DFT results

With HSE06, we obtain for a Si–Si defect pair (Si_Zr–Si_Zr) in monoclinic zirconium dioxide (space group P2₁/c) (charge +1, spin 1/2, about C1 symmetry, nucleus: O with 4 Zr at 2.15 to 2.37 Å, 2.5 Å from the atom with the most spin) a principal ¹⁷O hyperfine value (smallest in size) of -7.25 MHz, a principal ¹⁷O hyperfine value (middle in size) of -7.40 MHz, a principal ¹⁷O hyperfine value (largest in size) of -28.3 MHz and a core-polarization part of the isotropic ¹⁷O hyperfine coupling of 5.61 MHz.